DFT results

| Compound | System | Theory | Remark | d_min(Al–Ni), adsorbate Al to surface Ni [Å] | Shortest aluminum-aluminum bond from adsorbate to surface [Å] | d_min(H–Ni), adsorbate H to surface Ni [Å] | Al–C bond distance in the adsorbate [Å] | Al–H bond distance in the adsorbate [Å] |
|---|---|---|---|---|---|---|---|---|
| adsorbed AlH(CH3)2 on a NiAl(110) surface terminated by aluminum and nickel and already carrying 2.4 acetylacetonate ligands per square nanometer | 1.64 nm² cell, acac: acetylacetonate | rev-vdW-DF2 | an adsorbed state may be short-lived | 2.52 | 2.84 | 1.53 | 2.01 | 1.91 |